MS2 run on MnRu2Al (R-3m) (remark: doubtful: it includes the strain energy of another functional's geometry) finished: heat of formation = -0.5 eV atom⁻¹
WC run on Ag2Cu2TiTe4 (I-42m) (remark: doubtful: it includes the strain energy of another functional's geometry) finished: heat of formation = -0.2 eV atom⁻¹
WC run on Mo₃Au₂ (I4/mmm) (remark: doubtful: it includes the strain energy of another functional's geometry) finished: heat of formation = 0.2 eV atom⁻¹
TM run on SrSe₄ (Cmmm) finished: heat of formation = -0.7 eV atom⁻¹